amorphous HfO2 film surface with an areal OH density of 6.7/nm², reaction MoO2Cl2 → MoO2Cl* + Cl* at a full inhibitor layer of acetylacetone (enol) (bound by Hacac + OH* → C5H7O2* + H2O; 3.3 per nm²), less one molecule per cell,, surface cell area 1.19 nm² by r2SCAN+rVV10 (remark: not checked against measurements; one patch of a glass that a learned potential made; the inhibitors move aside, over an unknown barrier; the top may be a constrained point on the way into the layer; the top of the way in, as none of the reaction's own was located) => transition-state energy (relative to the separated reactants) -0.28 eV, shift of the transition-state energy by the inhibitor (inhibited less uninhibited surface, each at its best site) 1.46 eV